{"compound": "C14H14O3P2S", "space_group": "#2", "method": "r²SCAN+rVV10 shifted to the HSE06 gap", "onset of direct absorption at 1 per μm [eV]": 4.39, "theoretical onset above band gap [eV]": 0.05, "onset of direct absorption at 10 per μm [eV]": 5.23, "direct absorption at 589 nm [per μm]": 0.00, "efficiency of an ideal solar cell 0.5 μm thick by direct absorption [%]": 0.0}
{"compound": "RbEuW2O8", "space_group": "#15", "method": "DFT (r2SCAN)", "magnetic moment [μB/atom]": 0.0}